Crystal  System  Method  Remark  Result
hydroxylated monoclinic HfO2(-111), with 2.3 terminal OH and 2.3 bridging OH per nm²  surface Hf atom (bonded to 6 O, and to O of the adsorbate; 1.6 Å below the adsorbate-free surface's top heavy atom) beside intact adsorbed SiMe3(OEt), coverage 0.76 per nm²  r²SCAN on r²SCAN+rVV10 geometries  -  ground-state QTAIM charge of Hf 2.68 e; Hf Bader charge (core-hole state, incl. hole charge) 2.82 e
the gas-phase reaction V(NEtMe)4 → VH(NEtMe)3 + MeN=CHMe  -  ωB97M(2)//PBE0-D3(BJ)  not checked against measurements  reaction enthalpy at 298 K 177.9 kJ mol⁻¹
gas-phase dissociative ionization e⁻ + SiMe(NH2)2 → Si(NH2)2 + CH3⁺ + 2 e⁻  -  PBE0-D3(BJ)//ωB97X-D3(BJ)  not checked against measurements  thermochemical threshold at 0 K 11.75 eV
V_O complex with 2 N replacing 2 neighboring O, near the a-Al2O3/a-InGaZn4O7 interface  0.1 Å from interface 1 on the amorphous Al2O3 side  TASK  one site in one model; the defect moves or rebonds away from this site; includes a wider rearrangement of the stack; the same calculation in HSE06 missed its lab check  +4/+3 trap level above the valence band edge of amorphous InGaZn4O7 0.61 eV; +3/0 trap level above the valence band edge of amorphous InGaZn4O7 0.88 eV